Q: What does r2SCAN meta-GGA give for beta-ZrNCl (under biaxial strain of -4.5% in the (0001) plane)?
A: The average electron effective mass is 0.70 m_e.

Q: What does DFT (PBEsol) give for MgCdZn2O4 (P3m1)?
A: The average electron effective mass is 0.14 m_e.

Task: estimate the r2SCAN meta-GGA result for TiSiO4 (C2/m) (+3% uniaxial strain along [010]).
Answer: average electron effective mass 1.35 m_e

Q: What does mBJ give for KBiHf2O6 (P4/mmm)?
A: The average electron effective mass is 0.61 m_e.

Task: estimate the r2SCAN meta-GGA result for Hf3N2O3 (Cmcm) (uniaxial strain ε = +0.75% along [001]).
Answer: average electron effective mass 0.93 m_e

Q: What does DFT (PBE) give for MgCdZnS3 (P3m1) (under biaxial strain of +1.2% in the (0001) plane)?
A: The average electron effective mass is 0.18 m_e.

Q: What does DFT (PBE) give for ordered Ge1.5Si1.5N4 (Pm) (uniaxial strain ε = +2% along [001])?
A: The average electron effective mass is 0.36 m_e.

Q: What does GLLB-SC give for Mg3Cd4HgTe8 (Pm)?
A: The average electron effective mass is 0.13 m_e.

Task: estimate the GLLB-SC result for defect chalcopyrite ZnGa2S4 (I-4) (+1% uniaxial strain along [100], other dimensions held).
Answer: average electron effective mass 0.25 m_e

Task: estimate the DFT (PBEsol) result for Zn3S2Se (I-4m2).
Answer: average electron effective mass 0.14 m_e

Task: estimate the PBE+D4 result for ordered InSe0.5S0.5 (P-6m2).
Answer: average electron effective mass 0.09 m_e

Task: estimate the revPBE result for CHf2O6 (C2).
Answer: average electron effective mass 1.40 m_e